Within PBEsol on r2SCAN+rVV10 geometries, an unsupported 3-cation-layer HfO2 (101) slab cleaved from the tetragonal P42/nmc phase (indexed with a = 3.6 Å, b = 3.6 Å, c = 5.2 Å, no adsorbates) (remark: not checked against measurements) is found to have a specific surface energy (mean of both faces) of 1.2 J/m^2, an energy with respect to the bulk monoclinic (P21/c) phase of 707.6 meV per cation, a relative energy of the parent bulk polymorph, referenced to bulk monoclinic P21/c of 134.8 meV per cation and a vacuum-level difference ΔE_vac between the two sides (absolute value) of 0.00 eV.
Within LDA on r2SCAN+rVV10 geometries, an unsupported 8-cation-layer Hf0.5Zr0.5O2 (111) slab cleaved from the monoclinic P21/c phase (Hf/Zr in alternate layers, double-sided adsorption, 4 H2O per side, cell area 49 Å²) (remark: the same calculation in r2SCAN+rVV10 missed its lab check) is found to have a specific surface energy (mean of both faces, relative to the crystal and free H2O at 0 K) of -0.5 J/m^2 and a binding energy per adsorbed H2O relative to the pristine film (negative for favorable binding) of -1.609 eV.